(111) face of bare iridium, ordered monolayer of the phosphonic acid C8H19O3P (R-PO(OH)2 → RPO3* + H2, R = octyl); rev-vdW-DF2 (remark: this kind of calculation missed its lab check); packing density with the lowest energy per molecule (out of 3.93, 4.49 and 5.24) 4.49 molecules/nm²
Ru(hfac)2(CO)2 adsorbed on Ru(0001) precovered with 13.2 Al per nm², 1.59 nm² cell, hfac: hexafluoroacetylacetonate; r2SCAN+rVV10//rev-vdW-DF2 (remark: the same calculation in rev-vdW-DF2 missed its lab check on clean surfaces; the surface itself rearranges; an adsorbed state may be short-lived; the search may have missed a lower arrangement of the layer); adsorption energy (negative if bound) -3.21 eV
substitutional La on the Hf site in the Mo(110)/m-HfO$_{2}$(010)/Mo(110) metal–insulator–metal stack, within the monoclinic HfO$_{2}$ layer, d = 5.4 Å from the electrode's outermost plane, interface 1, 7 O neighbours, 9.4×10¹³ cm^-2; r²SCAN (remark: one site in one model; not checked against measurements); formation energy at the electrode's Fermi level (against double hcp La and hcp Hf) 1.01 eV
HfO$_{2}$ on SiO$_{2}$ on Si(110), Si dangling bond (backed by three Si, a centre of the Pb family) near the interface, 0.6 Å into the Si from interface 4, the lower (110) face of Si against SiO2, total charge 0, reaction: Si• + H2 → Si-H + H; HSE06 (remark: one path at one site in one model; this method missed its lab check); reaction energy from separated reactants to separated products 1.10 eV
HfO$_{2}$/GaN(0001) interface with a nearby oxygen vacancy, 0.8 Å into amorphous HfO$_{2}$ from interface 1 (Ga face, (0001), of GaN); HISS (remark: one site in one model; a metastable level in HSE06; includes a wider rearrangement of the stack; a lower structure may be missing; the same calculation in HSE06 missed its lab check); transition level above valence band of GaN (+2/+1) 2.42 eV
additional iridium atom in the amorphous Hf$_{2}$Si$_{2}$O$_{5}$N$_{2}$ matrix, energetically preferred site of each cell, arithmetic mean over cells; DD-PBE0 on r2SCAN geometries (remark: not checked against measurements; a learned potential made the glass); transition level above valence band (+3/+1) 1.85 eV; transition level above valence band (+1/0) 2.75 eV; transition level above valence band (0/-1) 3.06 eV
β-Si$_{3}$N$_{4}$(0001) (OH: 6.0 nm⁻², NH: 6.0 nm⁻²), band of the bend of OH bonded to Si (3 modes per cell) at the reacting site after the step O-H* + Hf(NMe2)4 → O-Hf(NMe2)3* + HNMe2, 1.5 nm² surface cell; r2SCAN+rVV10 (remark: such values missed their lab check in r2SCAN+rVV10; the product may have lower forms); harmonic wavenumber (intensity-weighted mean) 1029 cm-1; harmonic wavenumber with D in place of H 778 cm-1
amorphous indium zinc oxide with an atomic In:Zn ratio of 1:3, In atom (with a share of the trapped electrons; neighbours O at 2.13, 2.20, 2.22 and 2.29 Å; nearest metal In at 2.85 Å; 2.49 Å from the defect) at interstitial H (charge -1; as a hydroxyl; nearest metals Zn at 2.5 Å, In at 2.5 Å, Zn at 2.6 Å, In at 2.7 Å and Zn at 2.7 Å); LAK ΔSCF on r2SCAN geometries (remark: not checked against measurements; a learned potential made the glass; it may ionize in a larger cell; metals trap two of the electrons, and in HSE06 such forms are almost never as stable as charge +1; without the cell's charged background, about 0.2 eV higher per unit of positive charge); core-level In 3d binding-energy shift (relative to its element's mean in the defect-free film) -0.46 eV
bare rutile SnO2(110), ordered monolayer of the thiol C6H6S (R-SH → RS* + H*, R = phenyl, H* on a surface anion), 4.66 molecules per nm², 2 per cell; rev-vdW-DF2 (remark: not checked against measurements; sensitive to the slab's thickness); reaction energy per molecule (from the uncoated surface and the gas, negative if favourable) -1.53 eV; reaction energy per area (from the uncoated surface and the gas, negative if favourable) -7.1 eV/nm²
TiSi2 [Fddd], K on Ti's site, rich limits set by the pure elements or spontaneous vacancies, ignoring other compounds; RPBE on r2SCAN geometries (remark: not checked against measurements); solution energy (Ti-rich, K from bulk K) 7.42 eV; solution energy (Si-rich, K from bulk K) 5.87 eV
OH-terminated α-cristobalite SiO$_{2}$(101) with 4.9 single Si-OH groups per nm², band of the rock of CH3 bonded to In (the higher in wavenumber of 2 such; 2 modes per cell) at the reacting site after the step Hf-O-H* + InMe3 → Hf-O-InMe2* + CH4 (earlier: HfCl4 binds at O-H and loses Cl as HCl, then H2O replaces the grafted group's Cl with OH, releasing HCl (three times)), 1.6 nm² surface cell; r2SCAN+rVV10 (remark: such values missed their lab check in r2SCAN+rVV10; the product may have lower forms); harmonic wavenumber of the band's lowest mode 732 cm-1; harmonic wavenumber of the band's highest mode 741 cm-1; harmonic wavenumber (as seen by a field normal to the surface) 741 cm-1; harmonic wavenumber (as seen by a field parallel to the surface) 735 cm-1
GaP (F-43m) with Te on 6.25% of the P sites (1.5×10²¹ cm⁻³), periodic array of neutral dopants, at the undoped r2SCAN lattice, no spin-orbit coupling; LAK on r2SCAN geometries (remark: not checked against measurements; the sampled k-points may miss some valleys); Fermi level above the conduction band edge (undoped host with as many electrons in jellium) 0.306 eV
ZrN [#225], migration of the Os interstitial; RPBE on r2SCAN geometries (remark: not checked against measurements); migration barrier (in all three dimensions) 0.37 eV; solution energy at the highest saddle (against bulk Os) 9.91 eV; energy of the true interstitial above the lowest form, where it takes a host atom's site 0.00 eV; migration barrier as a true interstitial, never resting on a host atom's site 0.37 eV
stibnite Sb2S3 [Pnma], interstitial Zn; DD-RSH-CAM (remark: a further charge may be stable; a lower state may be missing; this method missed its lab check); highest stable charge 2 e; lowest stable charge 0.00 e
interstitial H in amorphous In-Si-Zn-O with an In:Si:Zn atomic ratio of 3:1:2, independent structural model 6 with 145 atoms; HSE06 (relaxed in HSE06) (remark: a learned potential made the glass; not checked against measurements; the RPA puts such levels lower in energy); transition level below conduction band (+1/-1, between each charge's most stable site, counting only the hydride at -1) -0.65 eV; transition level below conduction band (+1/-1, between each charge's most stable site) -0.26 eV
interstitial H in non-crystalline In-Zn oxide of metal ratio In:Zn = 1:5, independent structural model 6 with 150 atoms; HISS + transition-state theory with r2SCAN prefactors (remark: a learned potential made the glass; the activation energy is too high, to judge by measurements); log10 of the defect's diffusivity in cm²/s (charge +1, at 100 °C) -13.9; log10 of the defect's diffusivity in cm²/s (charge +1, at 200 °C) -11.4; log10 of the defect's diffusivity in cm²/s (charge +1, at 300 °C) -9.8; log10 of the defect's diffusivity in cm²/s (charge +1, at 400 °C) -8.7
free-standing (001) slab of polar orthorhombic (Pca21) ZrO$_{2}$ with 6 cation layers, polar axis: c, adsorbates: none, face labels: as-cut polarization; HSE06 on r2SCAN+rVV10 geometries (remark: not checked against measurements; the film left that phase as it relaxed, and what it became depends on the search); excess energy per surface area (mean of both faces, relative to the crystal) 1.276 J/m²; energy relative to the bulk monoclinic (P21/c) phase 416.9 meV per cation
methanol adsorbed on clean Re(0001), molecular adsorption, coverage 0.95 nm⁻²; RPBE (remark: the same calculation in r2SCAN+rVV10 missed its lab check); adsorption energy (negative if bound) -0.19 eV
bare monoclinic HfO2(001), surface Hf atom (bonded to 6 O, and to Cl of the adsorbate; 1.2 Å below the adsorbate-free surface's top heavy atom) beside intact adsorbed TaCl5, coverage 0.95 per nm²; r2SCAN on r2SCAN+rVV10 geometries (remark: the surface is metastable, as it has a lower form; at best metastable, as a reacted form is lower); Bader charge of Hf (ground state) 2.63 e; Bader charge of Hf (with the core hole, counting its charge) 2.76 e
ZnTe [F-43m], Al on Zn's site, charge +1, no free-carrier scattering, 1e20 defects/cm³; PBEsol (partly with r2SCAN force constants) + T-matrix and Boltzmann transport (remark: the same calculation in r2SCAN missed its lab check on dopants that give free carriers; the defect's scattering is probably a little low); reduction of the lattice thermal conductivity at 300 K 9.5 %; added thermal resistivity at 300 K 4.9 m K/kW
bilayer of WSiGeN4 (N-Si-N-W-N-Ge-N from the bottom) on WSi2N4 in AbBcBbA BaAcAaB stacking, stacking listed bottom to top, anions in uppercase, layers strained to a common in-plane lattice constant; rev-vdW-DF2 (remark: not checked against measurements); calculated band gap 1.8 eV
reaction Rh(EtCp)(cod)* → Rh(cod)* + (EtCp)* on Rh(211) precovered with 7.9 O per nm², 1.78 nm² cell, cod: 1,5-cyclooctadiene; optB88-vdW//rev-vdW-DF2 (remark: the same calculation in rev-vdW-DF2 missed its lab check on clean surfaces' barriers; it binds differently on the clean surface); energy of the transition state less that on the clean surface, both relative to the gas 1.85 eV
wurtzite AlN [P63mc], Sc on Al's site next to Ti on Al's site, charge 0, spin 1/2, about Cs symmetry, nucleus: Al with 4 N at 1.85 to 1.90 Å, 3.19 Å from the atom with the most spin, mean of 2 alike; PBEsol on HSE06 geometries (remark: the isotropic part lacks core polarization); isotropic ²⁷Al hyperfine coupling a 5.53 MHz; axial ²⁷Al hyperfine coupling b (A∥ = a + 2b) 0.89 MHz
bare Mo(110), band of the rock of CH3 bonded to three Mo (the higher in wavenumber of 2 such; one mode per cell) at the reacting site after the step InMe3 → InMe2* + Me*, 1.1 nm² cell; rev-vdW-DF2 (remark: such values missed their lab check in r2SCAN+rVV10; the product may have lower forms); harmonic wavenumber 554 cm-1